DFT results

cubic VTi₃N₄ [Pm3̄m] / r²SCAN / magnetic moment 0.00 μB/atom
monoclinic Ta₃K₂I₆Cl₃ [C2/m] / rev-vdW-DF2 / magnetic moment 0.00 μB/atom
tetragonal CuCs₄O₄ [P4₂/nmc] / r²SCAN / magnetic moment 0.33 μB/atom
tetragonal AlZnRh₂ [P4/mmm] / r²SCAN / magnetic moment 0.00 μB/atom
tetragonal Mn₃SbO₈ [P4̄2₁m] / r2SCAN+U / magnetic moment 0.83 μB/atom
orthorhombic Sn₂Ga₄Mn₆Ca [Amm2] / r²SCAN / magnetic moment 0.00 μB/atom
cubic IrVSi [F4̄3m] / r²SCAN / magnetic moment 0.00 μB/atom
orthorhombic LuCsF₄ [Cmme] / r²SCAN / magnetic moment 0.00 μB/atom
orthorhombic ZrB (zirconium monoboride) [Cmcm] / r²SCAN / magnetic moment 0.12 μB/atom
NaOH [P63/m] / GGA-PBE / magnetic moment 0.00 μB/atom
tetragonal Li₂SO₄ (lithium sulphate) [I4̄2m] / r2SCANh / magnetic moment 0.00 μB/atom
rhombohedral PdAg₂Br₆ [R3̄] / r2SCAN+rVV10 / magnetic moment 0.00 μB/atom
cubic Ir₃Lu [Pm3̄m] / GGA-PBE / magnetic moment 0.00 μB/atom
cubic Fe₄PuP₁₂ [Im3̄] / r²SCAN / magnetic moment 0.24 μB/atom
cubic Sn₁₂Ir₄La [Im3̄] / r²SCAN / magnetic moment 0.00 μB/atom
hexagonal PdBaNaH₃ [P6₃/mmc] / HSE / magnetic moment 0.00 μB/atom